Computed values

r²SCAN+rVV10 run on slab model of the monoclinic Hf₀.₅Zr₀.₅O₂ (111) surface (P21/c, free-standing, 5 cation layers), Hf and Zr in alternate planes, 2×1 cell, bare (remark: not checked against measurements) finished: average metal–oxygen bond distance for surface O bonded to 2 cations = 2.00 Å, avg. Bader charge of surface O (CN = 2) = -1.26 e, average metal–oxygen bond distance for surface O bonded to 3 cations = 2.15 Å, avg. Bader charge of surface O (CN = 3) = -1.33 e, average metal–oxygen bond distance for surface O bonded to 4 cations = 2.21 Å, avg. Bader charge of surface O (CN = 4) = -1.35 e
r²SCAN+rVV10 run on slab model of the monoclinic HfO₂ (011) surface (P21/c, free-standing, 8 cation layers), at +3% biaxial strain, bare (remark: not checked against measurements) finished: average metal–oxygen bond distance for surface O bonded to 2 cations = 1.97 Å, avg. Bader charge of surface O (CN = 2) = -1.22 e, average metal–oxygen bond distance for surface O bonded to 3 cations = 2.13 Å, avg. Bader charge of surface O (CN = 3) = -1.33 e